Within r²SCAN+U, MnNbCl6 (R-3) is found to have a net magnetic moment of 0.00 μB/atom.

Within DFT-r2SCAN, tetragonal Sc4Sn2C (I4/mmm) is found to have a net magnetic moment of 0.00 μB/atom.

Within r²SCAN+U, CdMn2O4 (I41/amd) is found to have a net magnetic moment of 0.00 μB/atom.

Within DFT-HSE06, tetragonal CaSiO3 (I41/a) is found to have a net magnetic moment of 0.00 μB/atom.

Within DFT-r2SCAN, tetragonal Ti5GeSb2 (I4/mcm) is found to have a net magnetic moment of 0.00 μB/atom.

tetragonal HfNiAu (I4mm) was studied in DFT-r2SCAN, where its net magnetic moment equals 0.00 μB/atom.

rhombohedral ScInTe3 (R3c) was studied in r²SCAN+rVV10, where its net magnetic moment equals 0.00 μB/atom.

Within r²SCAN+U+rVV10, orthorhombic Y3WO7 (Cmcm) (remark: the magnetic order is undecided) is found to have a net magnetic moment of 0.09 μB/atom.

rhombohedral PbTiS2 (R-3m) was studied in DFT-r2SCAN (remark: the magnetic order is undecided), where its net magnetic moment equals 0.12 μB/atom.

Within DFT-r2SCAN, rhombohedral Ba2Ni2I (R-3m) (remark: the magnetic order is undecided) is found to have a net magnetic moment of 0.12 μB/atom.

Within HSE06+D3, AgZn2GaTe4 (I-42m) is found to have a net magnetic moment of 0.00 μB/atom.

Within DFT-r2SCAN, hexagonal TiTa3B8 (P6/mmm) is found to have a net magnetic moment of 0.00 μB/atom.